When disorder due to antisite defects in Al3Ru2 [No. 139] (chemical long-range order 0.00 (1 ordered, 0 random), spin-polarized from a ferromagnetic start) is calculated with LDA on PBEsol geometries (remark: the lattice partly rebuilt itself on relaxing; a cell changed shape, which a film might not allow; relaxed without spin), the site-averaged absolute magnetic moment is 0.00 Bohr magnetons and the maximum absolute atomic magnetic moment is 0.00 Bohr magnetons.

When randomly distributed Al vacancies in CoAl (cobalt aluminide) [No. 221] (defect site fraction 2.8/100 overall, 6% on Al sites, spin-polarized with FM initial guess) is calculated with GGA-PBEsol, the site-averaged absolute magnetic moment is 0.00 Bohr magnetons and the maximum absolute atomic magnetic moment is 0.46 Bohr magnetons.